Calculated properties

Compound	Symmetry	Case	Theory	Remark	Surface energy γ relative to the bulk crystal and gas-phase H₂ [J/m^2]
ordered Sn₀.₅Ge₀.₅	F4̄3m, No. 216	(110) slab, 4.3 Å film, hydrogen-capped	MACE-MPA-0 (machine-learned potential)	-	0.350
2H-CSi	-	(101̄0) slab, 8.0 Å film, hydrogen-capped	PET-OMAD-S (machine-learned potential)	-	-0.026
hexagonal diamond (C)	-	(101̄0) slab, 4.4 Å film, hydrogen-capped	PET-OMat-S (machine-learned potential)	-	-0.857
zincblende Si₀.₅Ge₀.₅	F4̄3m, No. 216	(110) slab, 7.9 Å film, hydrogen-capped	DFT-PBEsol	-	0.243
Ge₃Si₂Sn	P3m1, No. 156	(112̄0) slab, 4.1 Å film, hydrogen-capped	DFT-PBEsol	-	0.250
ordered Sn₀.₂₅Si₀.₂₅Ge₀.₅	R3m, No. 160	(112̄0) slab, 8.4 Å film, hydrogen-capped	DFT-PBE	-	0.235
hexagonal-diamond Ge	-	(112̄0) slab, 8.1 Å film, hydrogen-capped	PET-OMAD-S (machine-learned potential)	-	0.327
Si	-	(111) slab, 12.6 Å film, hydrogen-capped	AM05	doubtful: it includes the strain energy of another functional's geometry	0.133
Si₂Sn	I4̄m2, No. 119	(100) slab, 6.2 Å film, hydrogen-capped	PET-OMat-S (machine-learned potential)	-	0.137
ordered Si₀.₅Sn₀.₅	Amm2, No. 38	(010) slab, 16.9 Å film, hydrogen-capped	DFT (LDA)	doubtful: it includes the strain energy of another functional's geometry	0.233
alpha-Sn	Fd3̄m, No. 227	(311) slab, 12.0 Å film, hydrogen-capped	AM05	-	0.456
ordered Ge₀.₈Si₀.₂	C2/m, No. 12	(100) slab, 5.7 Å film, hydrogen-capped	SevenNet-l3i5 (machine-learned potential)	doubtful: the cell's symmetry or starting geometry may have kept it from a lower structure	0.513